When ZnTe (No. 216) (-1.5% uniaxial strain parallel to [110]) is calculated with PBE, the lowest optical phonon at the zone centre (negative if imaginary) is 168.5 cm⁻¹. We ran r²SCAN on HgMgSeTe (No. 25) and found that its lowest optical phonon at the zone centre (negative if imaginary) is 27.03 cm⁻¹. When ZB InP (-1.5% uniaxial strain parallel to [110]) is calculated with optB88-vdW, the lowest optical phonon at the zone centre (negative if imaginary) is 286.9 cm⁻¹. We ran PBEsol on rock-salt InTe (-2.4% equibiaxial strain in (001)) and found that its lowest optical phonon at the zone centre (negative if imaginary) is 53.46 cm⁻¹.